First-principles data

Calculations on ZrNb(PO4)3 in R3c with r2SCAN yield a calculated band gap Eg of 3.56 eV.